Computed values

| Compound | Symmetry | System | Functional | a-axis lattice constant [angstrom] | Cell parameter along the c axis [angstrom] | Average distance from the impurity site to the 6 nearest atoms [angstrom] | Atomic volume change ΔΩ/Ω0 [%] |
|---|---|---|---|---|---|---|---|
| Cr3Ta2NbC6 | P3m1 | P substituting for C (site 5 of 6), 1 in 24 | DFT-PBEsol | 3.083 | 14.39 | 2.343 | 1.636 |